hybrid DFT (HSE06) predicts that F on O's site next to a vacancy of Si in alpha-quartz SiO2 in P3221 (charge -2, spin 1/2, about C1 symmetry, nucleus: O with 2 Si at 1.61 to 1.65 Å, 2.64 Å from the atom with the most spin) (remark: HSE06, which gave the structure, may spread the hole too far) has a ¹⁷O A-tensor eigenvalue of smallest magnitude of -11.2 MHz, a ¹⁷O HFC principal value A$_{ii}$ (second largest in magnitude) of -11.4 MHz, a largest-magnitude principal value of the ¹⁷O hyperfine tensor of -18.7 MHz and a core-polarisation term of the isotropic ¹⁷O HFCC of 1.54 MHz.

hybrid DFT (HSE06) predicts that substitutional F on the O site ($\mathrm{F_{O}}$) in α-Al$_{2}$O$_{3}$ (charge 0, spin 1/2, about C2 symmetry, nucleus: O with 4 Al at 1.82 to 2.03 Å, 1.99 Å from the atom with the most spin, mean of 2 alike) (remark: this charge is never the stable one) has a ¹⁷O A-tensor eigenvalue of smallest magnitude of -146 MHz, a ¹⁷O HFC principal value A$_{ii}$ (second largest in magnitude) of -146 MHz, a largest-magnitude principal value of the ¹⁷O hyperfine tensor of -176 MHz and a core-polarisation term of the isotropic ¹⁷O HFCC of 5.21 MHz.

hybrid DFT (HSE06) predicts that substitutional Sc on the Hf site ($\mathrm{Sc_{Hf}}$) in monoclinic HfO$_{2}$ in P2$_{1}$/c, no. 14 (charge 0, spin 1/2, about C1 symmetry, nucleus: O with 3 Hf at 2.04 to 2.19 Å, 2.7 Å from the atom with the most spin) (remark: a lower, rearranged state exists) has a ¹⁷O A-tensor eigenvalue of smallest magnitude of -0.91 MHz, a ¹⁷O HFC principal value A$_{ii}$ (second largest in magnitude) of -1.35 MHz, a largest-magnitude principal value of the ¹⁷O hyperfine tensor of -30.1 MHz and a core-polarisation term of the isotropic ¹⁷O HFCC of 8.08 MHz.